r2SCAN run on Ir₃PtB₃ (No. 148) finished: avg. Bader charge (Ir) = -0.34 e, avg. Bader charge (Pt) = -0.18 e, avg. Bader charge (B) = 0.40 e